[r2SCAN+rVV10 on r2SCAN geometries] uncovered TiN(100) substrate, one impact of a neutral 25 eV Xe atom, incident along the normal, aimed at a point 0.1 Å from the highest Ti atom, on a line that passes 0.10 Å from Ti 0.2 Å below the top and 0.10 Å from N 2.2 Å below the top, slab at 0 K, at the moment of the greatest force on the projectile (remark: not checked against measurements; one trajectory, not a mean): potential energy change ΔE_pot from the resting slab and far-off projectile = 9.67 eV